DFT results

According to DFT-HSE06, N on O's site next to a vacancy of O in monoclinic HfO2 [P21/c] (charge 0, spin 1/2, on the O site with 4 Hf at a mean 2.20 Å and the O site with 3 Hf at a mean 2.08 Å, about C1 symmetry, nucleus: O with 4 Hf at 2.15 to 2.28 Å, 6.05 Å from the atom with the most spin) has a smallest-magnitude principal value of the ¹⁷O hyperfine tensor of -8.45 MHz, an intermediate-magnitude principal value of the ¹⁷O hyperfine tensor of -8.45 MHz, a largest-magnitude principal value of the ¹⁷O hyperfine tensor of -11.5 MHz and a core-polarisation term of the isotropic ¹⁷O HFCC of 0.60 MHz.